Calculated properties

## LaTcO5 [Cmcm]
r²SCAN results
formation energy: -2.3 eV atom⁻¹

## ZnAl₂Si₄P₂S [R3m]
r²SCAN results
formation energy: -0.4 eV atom⁻¹

## TiTa₃N₄ [Pm-3m]
r²SCAN results
lowest principal plasma energy: 10.35 eV
median-to-maximum ratio of the plasma frequencies along the three principal axes: 1
solar-weighted absorptance of a planar surface: 9 %
visible light transmittance of a film 200 nm thick: 0.00 %
Q_LSP (−ε′/ε″) at 555 nm: 4.39
R at 555 nm: 91 %

## AlSnF₅ [P2/c]
r²SCAN results
modulus of rigidity (G): 17 GPa
elastic modulus: 40 GPa